| compound | space group | case | method | remark | result |
|---|---|---|---|---|---|
| amorphous Ga<sub>2</sub>O<sub>3</sub> (a-Ga<sub>2</sub>O<sub>3</sub>) | - | Ga atom (bonded to 4 O; 3.50 Å from the defect) at an O vacancy holding one H (charge +1; as H on metal; the missing O was bonded to 3 Ga; nearest metals Ga at 1.7 Å, Ga at 2.5 Å, Ga at 2.6 Å, Ga at 3.6 Å and Ga at 3.6 Å) | r2SCAN | such values missed their lab check; a learned potential made the glass; includes a lasting rearrangement of the glass | quadrupole coupling C_Q of ⁷¹Ga -36.4 MHz; field-gradient asymmetry η 0.48 |
| an O vacancy with added N near the interface of amorphous SiO2 on amorphous InGaZnO4 (model 2) | - | 2.3 Å into the amorphous InGaZnO4 from interface 1 | HSE06 | one site in one model | net spin moment (charge state +2) 1 μB; length of the N atom's shortest bond, to O (charge state +2) 1.318 Å; intrinsic atomic orbital (IAO) charge of the N atom (charge state +2) -0.44 e; largest Hirshfeld spin of one atom, on N (charge state +2) 0.45 μB |
| amorphous 2:1:1 indium-gallium-zinc oxide | - | In atom (bonded to 6 O; 2.59 Å from the defect) at interstitial H (charge -1; as a hydroxyl; nearest metals Zn at 2.4 Å, Zn at 2.5 Å, In at 2.6 Å, In at 2.8 Å and In at 3.0 Å) | HSE06 on r²SCAN geometries | such values missed their lab check, which had only other elements; a learned potential made the glass; metals trap two of the electrons, and in HSE06 such forms are almost never as stable as charge +1; the sign means little, as η is near 1 | quadrupole coupling C_Q of ¹¹⁵In 184 MHz |
| Pca2₁ HfO<sub>2</sub> with 3.12% Sr on cation sites, compensated by vacancies on 1.56% of O sites | - | (001) film, +1% biaxial strain, one Hf<sub>31</sub>SrO<sub>63</sub> SQS, lowest-barrier unconstrained switching path found, 32 f.u. | HSE06 on r²SCAN+rVV10 geometries | not checked against measurements | switching barrier 19.9 meV per formula unit |
| two-atom system of uncharged H and Rh in free space | - | lowest state found, head-on (180° c.m. scattering), c.m. energies | scalar-relativistic CCSD(T) | not checked against measurements | distance of closest approach (at 1000 eV) 0.1903 Å; distance of closest approach (at 3000 eV) 0.1021 Å |
| indium zinc oxide (amorphous, 1 In per 5 Zn) | - | O atom (bonded to 1 In and 3 Zn; 3.15 Å from the defect) at an O vacancy holding one H (charge -1; as H on metal; the missing O was bonded to 4 Zn; nearest metals Zn at 1.8 Å, Zn at 1.9 Å, Zn at 2.4 Å, Zn at 2.6 Å and Zn at 3.2 Å) | LAK on r²SCAN geometries | such values missed their lab check; a learned potential made the glass; it may ionize in a larger cell; metals trap two of the electrons, and in HSE06 such forms are almost never as stable as charge +1 | quadrupole coupling C_Q of ¹⁷O -2.04 MHz |
| orthorhombic HfSi<sub>2</sub> | Cmcm | Si<sub>i</sub> center, interstitial void site, not a split interstitial, lowest-energy configuration found | r²SCAN + dilute-defect thermodynamics | not checked against measurements | effective (Arrhenius) formation energy at 300 °C (stoichiometric crystal) 3.54 eV; effective (Arrhenius) formation energy at 300 °C (0.2 at.% excess Hf) 4.17 eV; effective (Arrhenius) formation energy at 300 °C (0.2 at.% excess Si) 3.23 eV |
| P21/c ZrO<sub>2</sub> with 3.12% of the cations replaced by Ga and 3.12% by Nb | - | 0 GPa, Zr<sub>30</sub>GaNbO<sub>64</sub> quasirandom supercell, single configuration | HSE06 on r²SCAN+rVV10 geometries | not checked against measurements | energy relative to the polar Pca21 phase -61.1 meV per formula unit |